* HfTiO4 (hafnium titanate) in P2_12_12, orthorhombic: DFT-r2SCAN position of the strongest Raman peak 409 cm^-1, percentage share of the strongest Raman line in the spectrum's area 13, Raman efficiency of the strongest peak 300 ×10⁻⁹ per cm per sr, Raman efficiency summed over all modes 2400 ×10⁻⁹ per cm per sr, average electronic dielectric constant 5.52
* 3R-zirconium(II) chloride in R3m, rhombohedral: r2SCAN+rVV10 and r2SCAN position of the strongest Raman peak 258 cm^-1, percentage share of the strongest Raman line in the spectrum's area 61, Raman efficiency of the strongest peak 3300 ×10⁻⁹ per cm per sr, Raman efficiency summed over all modes 5400 ×10⁻⁹ per cm per sr, average electronic dielectric constant 8.85
* BiCuO2 in P21/m: r2SCAN+rVV10 and r2SCAN position of the strongest Raman peak 139 cm^-1, percentage share of the strongest Raman line in the spectrum's area 33, Raman efficiency of the strongest peak 2800 ×10⁻⁹ per cm per sr, Raman efficiency summed over all modes 8500 ×10⁻⁹ per cm per sr, average electronic dielectric constant 6.65
* InAl3Sb4 in P-43m, cubic: r2SCAN+rVV10 and r2SCAN position of the strongest Raman peak 53 cm^-1, percentage share of the strongest Raman line in the spectrum's area 26, Raman efficiency of the strongest peak 1700 ×10⁻⁹ per cm per sr, Raman efficiency summed over all modes 6600 ×10⁻⁹ per cm per sr, average electronic dielectric constant 11.00
* BeSeO3·H2O in P2_12_12_1, orthorhombic: DFT-r2SCAN position of the strongest Raman peak 876 cm^-1, percentage share of the strongest Raman line in the spectrum's area 19, Raman efficiency of the strongest peak 110 ×10⁻⁹ per cm per sr, Raman efficiency summed over all modes 590 ×10⁻⁹ per cm per sr, average electronic dielectric constant 2.80
* Zn4P6N12Se in I-43m, cubic: DFT-r2SCAN position of the strongest Raman peak 732 cm^-1, percentage share of the strongest Raman line in the spectrum's area 60, Raman efficiency of the strongest peak 77 ×10⁻⁹ per cm per sr, Raman efficiency summed over all modes 130 ×10⁻⁹ per cm per sr, average electronic dielectric constant 4.30
* Zn4V2O9 in P21: DFT-r2SCAN position of the strongest Raman peak 882 cm^-1, percentage share of the strongest Raman line in the spectrum's area 10, Raman efficiency of the strongest peak 170 ×10⁻⁹ per cm per sr, Raman efficiency summed over all modes 1800 ×10⁻⁹ per cm per sr, average electronic dielectric constant 4.27
* LiC5H3O2N4·2H2O in P1: r2SCAN+rVV10 and r2SCAN position of the strongest Raman peak 124 cm^-1, percentage share of the strongest Raman line in the spectrum's area 15, Raman efficiency of the strongest peak 140 ×10⁻⁹ per cm per sr, Raman efficiency summed over all modes 940 ×10⁻⁹ per cm per sr, average electronic dielectric constant 2.75
* Zr2Se3S3 in Pm, monoclinic: r2SCAN+rVV10 and r2SCAN position of the strongest Raman peak 417 cm^-1, percentage share of the strongest Raman line in the spectrum's area 29, Raman efficiency of the strongest peak 5600 ×10⁻⁹ per cm per sr, Raman efficiency summed over all modes 19000 ×10⁻⁹ per cm per sr, average electronic dielectric constant 7.91
* POF in P21: r2SCAN+rVV10 and r2SCAN position of the strongest Raman peak 583 cm^-1, percentage share of the strongest Raman line in the spectrum's area 33, Raman efficiency of the strongest peak 160 ×10⁻⁹ per cm per sr, Raman efficiency summed over all modes 480 ×10⁻⁹ per cm per sr, average electronic dielectric constant 2.69
* Mg3Nb6O11 in P-3m1, trigonal: DFT-r2SCAN position of the strongest Raman peak 382 cm^-1, percentage share of the strongest Raman line in the spectrum's area 65, Raman efficiency of the strongest peak 8000 ×10⁻⁹ per cm per sr, Raman efficiency summed over all modes 12000 ×10⁻⁹ per cm per sr, average electronic dielectric constant 6.80
* Na2O2 (disodium peroxide) in P-62m, hexagonal: DFT-r2SCAN position of the strongest Raman peak 809 cm^-1, percentage share of the strongest Raman line in the spectrum's area 63, Raman efficiency of the strongest peak 85 ×10⁻⁹ per cm per sr, Raman efficiency summed over all modes 140 ×10⁻⁹ per cm per sr, average electronic dielectric constant 2.36
* MgCdO2 in I-42d, tetragonal: DFT-r2SCAN position of the strongest Raman peak 478 cm^-1, percentage share of the strongest Raman line in the spectrum's area 37, Raman efficiency of the strongest peak 46 ×10⁻⁹ per cm per sr, Raman efficiency summed over all modes 130 ×10⁻⁹ per cm per sr, average electronic dielectric constant 3.88
* luzonite Ga3AlAs4: DFT-r2SCAN position of the strongest Raman peak 257 cm^-1, percentage share of the strongest Raman line in the spectrum's area 71, Raman efficiency of the strongest peak 2300 ×10⁻⁹ per cm per sr, Raman efficiency summed over all modes 3300 ×10⁻⁹ per cm per sr, average electronic dielectric constant 10.61
* Hf2ZrGeO8 in I-42m: DFT-r2SCAN position of the strongest Raman peak 341 cm^-1, percentage share of the strongest Raman line in the spectrum's area 22, Raman efficiency of the strongest peak 100 ×10⁻⁹ per cm per sr, Raman efficiency summed over all modes 460 ×10⁻⁹ per cm per sr, average electronic dielectric constant 4.61
* Sr2Ca2As2O in I4/mmm, tetragonal: r2SCAN+rVV10 and r2SCAN position of the strongest Raman peak 124 cm^-1, percentage share of the strongest Raman line in the spectrum's area 82, Raman efficiency of the strongest peak 320 ×10⁻⁹ per cm per sr, Raman efficiency summed over all modes 390 ×10⁻⁹ per cm per sr, average electronic dielectric constant 6.77
* Sc2VO4(AsO4) in I-4m2, tetragonal: DFT-r2SCAN position of the strongest Raman peak 937 cm^-1, percentage share of the strongest Raman line in the spectrum's area 22, Raman efficiency of the strongest peak 280 ×10⁻⁹ per cm per sr, Raman efficiency summed over all modes 1300 ×10⁻⁹ per cm per sr, average electronic dielectric constant 4.24
* Tl2AlF5 in Cmcm, orthorhombic: DFT-r2SCAN position of the strongest Raman peak 510 cm^-1, percentage share of the strongest Raman line in the spectrum's area 63, Raman efficiency of the strongest peak 17 ×10⁻⁹ per cm per sr, Raman efficiency summed over all modes 26 ×10⁻⁹ per cm per sr, average electronic dielectric constant 2.64
* ZnTa2O6 in Pbcn: DFT-r2SCAN position of the strongest Raman peak 714 cm^-1, percentage share of the strongest Raman line in the spectrum's area 10, Raman efficiency of the strongest peak 130 ×10⁻⁹ per cm per sr, Raman efficiency summed over all modes 1300 ×10⁻⁹ per cm per sr, average electronic dielectric constant 5.04
* KBa2P5O15 in Pc: DFT-r2SCAN position of the strongest Raman peak 1156 cm^-1, percentage share of the strongest Raman line in the spectrum's area 23, Raman efficiency of the strongest peak 41 ×10⁻⁹ per cm per sr, Raman efficiency summed over all modes 180 ×10⁻⁹ per cm per sr, average electronic dielectric constant 2.50
* HfZrO4 (hafnium zirconate) in P-4m2, tetragonal: DFT-r2SCAN position of the strongest Raman peak 307 cm^-1, percentage share of the strongest Raman line in the spectrum's area 53, Raman efficiency of the strongest peak 300 ×10⁻⁹ per cm per sr, Raman efficiency summed over all modes 560 ×10⁻⁹ per cm per sr, average electronic dielectric constant 4.90
* Sr2P6O17 in P2_1, monoclinic: DFT-r2SCAN position of the strongest Raman peak 630 cm^-1, percentage share of the strongest Raman line in the spectrum's area 14, Raman efficiency of the strongest peak 26 ×10⁻⁹ per cm per sr, Raman efficiency summed over all modes 190 ×10⁻⁹ per cm per sr, average electronic dielectric constant 2.51
* Ag3NbSe4 in P-43m, cubic: r2SCAN+rVV10 and r2SCAN position of the strongest Raman peak 173 cm^-1, percentage share of the strongest Raman line in the spectrum's area 41, Raman efficiency of the strongest peak 1600 ×10⁻⁹ per cm per sr, Raman efficiency summed over all modes 3800 ×10⁻⁹ per cm per sr, average electronic dielectric constant 5.51
* LaYCu2O2Se2 in P4mm, tetragonal: DFT-r2SCAN position of the strongest Raman peak 53 cm^-1, percentage share of the strongest Raman line in the spectrum's area 37, Raman efficiency of the strongest peak 1200 ×10⁻⁹ per cm per sr, Raman efficiency summed over all modes 3200 ×10⁻⁹ per cm per sr, average electronic dielectric constant 7.13
* Y3AgO6 in P-1, triclinic: DFT-r2SCAN position of the strongest Raman peak 594 cm^-1, percentage share of the strongest Raman line in the spectrum's area 62, Raman efficiency of the strongest peak 5600 ×10⁻⁹ per cm per sr, Raman efficiency summed over all modes 8900 ×10⁻⁹ per cm per sr, average electronic dielectric constant 5.18
* BaZrSi3O9 in P-6c2: DFT-r2SCAN position of the strongest Raman peak 957 cm^-1, percentage share of the strongest Raman line in the spectrum's area 11, Raman efficiency of the strongest peak 16 ×10⁻⁹ per cm per sr, Raman efficiency summed over all modes 140 ×10⁻⁹ per cm per sr, average electronic dielectric constant 2.86
* 4H-SiC in P63mc: DFT-r2SCAN position of the strongest Raman peak 786 cm^-1, percentage share of the strongest Raman line in the spectrum's area 36, Raman efficiency of the strongest peak 58 ×10⁻⁹ per cm per sr, Raman efficiency summed over all modes 160 ×10⁻⁹ per cm per sr, average electronic dielectric constant 6.62 [experimental value: electronic permittivity 6.56 (4H, in the basal plane)]
* In2SeS in P3m1, trigonal: r2SCAN+rVV10 and r2SCAN position of the strongest Raman peak 354 cm^-1, percentage share of the strongest Raman line in the spectrum's area 33, Raman efficiency of the strongest peak 4300 ×10⁻⁹ per cm per sr, Raman efficiency summed over all modes 13000 ×10⁻⁹ per cm per sr, average electronic dielectric constant 6.40
* In3AlP4 in P-43m, cubic: DFT-r2SCAN position of the strongest Raman peak 308 cm^-1, percentage share of the strongest Raman line in the spectrum's area 37, Raman efficiency of the strongest peak 740 ×10⁻⁹ per cm per sr, Raman efficiency summed over all modes 2000 ×10⁻⁹ per cm per sr, average electronic dielectric constant 8.91
* fluorite-type cobalt disilicide in Fm-3m, cubic: DFT-r2SCAN position of the strongest Raman peak 345 cm^-1
* HgCdO2 in C2/m, monoclinic: DFT-r2SCAN position of the strongest Raman peak 644 cm^-1, percentage share of the strongest Raman line in the spectrum's area 77, Raman efficiency of the strongest peak 2700 ×10⁻⁹ per cm per sr, Raman efficiency summed over all modes 3500 ×10⁻⁹ per cm per sr, average electronic dielectric constant 5.13
* K4BaV2S8 in Ibam, orthorhombic: r2SCAN+rVV10 and r2SCAN position of the strongest Raman peak 431 cm^-1, percentage share of the strongest Raman line in the spectrum's area 31, Raman efficiency of the strongest peak 1900 ×10⁻⁹ per cm per sr, Raman efficiency summed over all modes 6100 ×10⁻⁹ per cm per sr, average electronic dielectric constant 4.46